Calculated properties

Q: What does PBEsol on r²SCAN+rVV10 geometries give for a free-standing (001) film of 2 cation layers cut from antipolar orthorhombic (Pbca) ZrO2 (indexed on a 10.1 × 5.3 × 5.1 Å cell, bare) (remark: not checked against measurements)?
A: The bulk energy of the parent phase with respect to monoclinic P21/c bulk is 41.0 meV per cation.

Task: estimate the PBEsol on r²SCAN+rVV10 geometries result for a free-standing (112) slab of tetragonal (P42/nmc) HfO2 with 8 cation layers (Miller indices referred to a 3.6 × 3.6 × 5.2 Å cell, 1 H2O adsorbed per 36 Å² surface cell on each side) (remark: not checked against measurements).
Answer: bulk energy of the parent phase with respect to monoclinic P21/c bulk 134.8 meV per cation

Q: What does PBEsol on r²SCAN+rVV10 geometries give for a free-standing (110) slab of tetragonal (P42/nmc) Hf0.5Zr0.5O2 with 6 cation layers (Miller indices referred to a 3.6 × 3.6 × 5.2 Å cell, alternating Hf and Zr planes, 1 O adsorbed as peroxide per 26 Å² cell on each surface) (remark: not checked against measurements)?
A: The bulk energy of the parent phase with respect to monoclinic P21/c bulk is 106.6 meV per cation.